Computed values

| Compound | Symmetry | System | Functional | Remark | Ionization energy [eV] |
|---|---|---|---|---|---|
| YBiCu2O2S2 | P4mm | (100) surface, ending in YCuOS over BiCuOS, from the bulk band edges | r²SCAN | - | 4.58 |
| Sr5V3O12F | P63/m | (0001) surface, ending in half a plane of Sr over 3 O, from the bulk band edges | HSE | - | 6.89 |
| (111) LaYO3 surface | Ibca, orthorhombic | outermost layer 2 O, subsurface O, from the bulk band edges | r²SCAN | - | 5.52 |
| (001) MgZn3Se4 surface | I-42m, tetragonal | outermost layer half a layer of Zn, subsurface 2 Se, from the bulk band edges | HSE | - | 6.19 |
| (100) Ba2SnTe2S2 surface | P2_1/m, monoclinic | outermost layer Te, subsurface Te and Sn, from the bulk band edges | HSE | - | 5.42 |
| (110) K3SmAs2S8 surface | C2/c, monoclinic | outermost layer half a layer of K, subsurface As, from the bulk band edges | HSE | 4f levels left out | 6.22 |
| (100) Ruddlesden-Popper Ba2SnO4 surface | - | outermost layer Ba2SnO4, subsurface Ba2SnO4, from the bulk band edges | HSE | - | 5.28 |
| (21-30) Na2OsO4 surface | P-62m, hexagonal | outermost layer O, subsurface NaO (out of NaO2), O, Na, Os (out of NaOs) and O, from the bulk band edges | HSE | - | 5.43 |
| (100) BaMo3O10 surface | P2_1/c, monoclinic | outermost layer 2 O, subsurface O, from the bulk band edges | r²SCAN | - | 7.62 |
| (011) DyAgSe2 surface | P2_12_12_1, orthorhombic | outermost layer Ag, subsurface Se, from the bulk band edges | HSE | 4f levels left out | 5.77 |
| (10-1) β-K2Hg3Ge2S8 surface | - | outermost layer 2 S, subsurface 2 S and Ge, from the bulk band edges | HSE | - | 6.09 |
| (0001) BaNi3V2O8(OH)2 surface | R-3m, rhombohedral | outermost layer half a layer of BaO2, subsurface H, from the bulk band edges | r2SCAN+U | - | 5.23 |